Simulation summary

tetragonal zirconium palladium antimonide Zr2PdSb3 (space group P-4m2), neutral antisite zirconium on the antimony sublattice (5-fold site), 24-atom supercell | DFT-r2SCAN | density of states within about 0.4 eV of the Fermi level: 0.572 states/eV per atom
tetragonal WPt6In intermetallic (space group P4/mmm), neutral antisite platinum on the tungsten sublattice, 32-atom supercell | DFT-r2SCAN | density of states within about 0.4 eV of the Fermi level: 0.566 states/eV per atom